At the r²SCAN+rVV10 level, a free-standing rutile (P42/mnm) GeO2(101) slab with 6 cation layers (2×1 surface unit cell, area 46 Å², NH3 adsorbed on both sides, 1 on each) (remark: the same calculation in HSE06 missed its lab check; sensitive to the arrangement of H; the k-mesh can miss a band edge) shows a depth of the bulk valence band maximum below the average of the two surface vacuum levels of 6.08 eV.

According to RPBE, Si substituting for Ti at the metastable form of the coincidence interface of C54 TiSi2(001) with N-terminated TiN(111) (1.38 nm² per antisite atom, 7:19 coincidence of surface unit cells, 4.2° in-plane rotation, strain in TiN of -3.1% and -3.6%, a-axis shortest and c-axis longest) (remark: not checked against measurements; an idealized interface, with no sites tried inside the TiN; the clean interface may be only metastable) has a segregation energy at the most stable site, relative to a substitutional site in bulk TiSi2 (negative = favorable segregation) of -2.28 eV.

According to r²SCAN, Hg on In's site in bixbyite In2O3 (Ia-3) (charge -1, on the In site with 6 O at 2.13 to 2.23 Å, atom: O with 3 In at 2.09 to 2.17 Å and 1 Hg at 2.41 Å, 2.4 Å from the defect) has a ground-state Bader charge of O of -1.24 e and an O Bader charge variation ΔQ with respect to the perfect lattice of 0.05 e.

According to RPBE//rev-vdW-DF2, the reaction Al(C2H5)* + H* → Al* + C2H6* on Al-terminated γ-TiAl(110) (remark: this method puts whole depositions too far uphill) has a ΔE_rxn (species adsorbed separately) of 0.69 eV.

At the ωB97X-D3(BJ) level, gaseous CoH(CO)2 (name: dicarbonylhydridocobalt) shows a vibrational zero-point energy of 0.564 eV, a lowest harmonic wavenumber ν̃_min of 67 cm⁻¹ and a highest vibrational frequency in the harmonic approximation of 2210 cm⁻¹.

At the GGA-PBEsol level, wurtzite-structure GaN with an overall cation-site Sc fraction of 25% and the dopants filling adjacent cation layers along c in turn (Ga36Sc12N48 supercell, zero stress, monodomain) (remark: the same calculation in r2SCAN+rVV10 missed its lab check) shows a piezoelectric modulus d33 of 3.8 pm/V, a piezoelectric modulus d31 of -1.8 pm/V, a piezoelectric modulus d15 of -7.8 pm/V and a d33,f (clamped film, along c) of 2.60 pm/V.

At the transition-state theory on ωB97M(2)//PBE0-D3(BJ) level, the gas-phase reaction P(NHtBu)3 → P(NH2)(NHtBu)2 + Me2C=CH2 (remark: not checked against measurements) shows a log10 of the high-pressure-limit unimolecular rate constant k∞ in s⁻¹ at 200 °C of -18.2, a log10 of the high-pressure-limit unimolecular rate constant k∞ in s⁻¹ at 300 °C of -12.7 and a log10 of the high-pressure-limit unimolecular rate constant k∞ in s⁻¹ at 400 °C of -8.7.

At the PBE0-D3(BJ)//ωB97X-D3(BJ) level, ion-pair production in the gas phase (e + IrCl2Br → IrClBr⁺ + Cl⁻ + e) (remark: not checked against measurements; a ground state's spin is unsure) shows a thermochemical reaction threshold ΔE(0 K) of 8.70 eV.